compound & case & theory & smallest bonded Si–Si distance [Å] & longest Si–Si bond length [Å] & bond length between surface Si and adsorbate C [Å] \\
\hline
bare Si(100) slab with p(2×2) dimer buckling & surface Si atom (bonded to 3 Si, and to C of the adsorbate; 0.5 Å below the adsorbate-free surface's top heavy atom) beside intact adsorbed CO, at a coverage of 0.85/nm² & r²SCAN+rVV10 & 2.39 & 2.43 & 1.85 \\